[phonons alone in r2SCAN, at 300 K] CaZn5 [P6/mmm, #191]: mean free path of electrons at 300 K in r2SCAN, with any correction for spin-orbit coupling = 10.6 nm, phonon-limited resistivity at 300 K in r2SCAN, with any correction for spin-orbit coupling = 12.20 μΩ cm
[phonons alone in r2SCAN, at 300 K] ZrNb2C3 [Immm, #71]: mean free path of electrons at 300 K in r2SCAN, with any correction for spin-orbit coupling = 4.3 nm, phonon-limited resistivity at 300 K = 24.77 μΩ cm
[phonons alone in r2SCAN, at 300 K] V3GaC [Cmcm, #63]: mean free path of electrons at 300 K in r2SCAN, with any correction for spin-orbit coupling = 2.7 nm, phonon-limited resistivity at 300 K in r2SCAN, with any correction for spin-orbit coupling = 72.16 μΩ cm
[the Boltzmann equation for a metal (on r2SCAN's electron-phonon coupling, with PBEsol's spin-orbit correction)] Hf3AlO [Cmcm]: mean free path of electrons at 300 K in r2SCAN, with any correction for spin-orbit coupling = 4.2 nm, phonon-limited resistivity at 300 K in r2SCAN, with any correction for spin-orbit coupling = 45.59 μΩ cm, resistivity at 300 K of a square wire 8 nm wide in r2SCAN, with any correction for spin-orbit coupling = 32.2 μΩ cm, Drude lifetime of the electrons at 300 K = 8.6 fs, ratio of the highest to the lowest resistivity by direction in r2SCAN, with any correction for spin-orbit coupling = 5.08, phonon-limited resistivity at 300 K along the best direction in r2SCAN, with any correction for spin-orbit coupling = 24.85 μΩ cm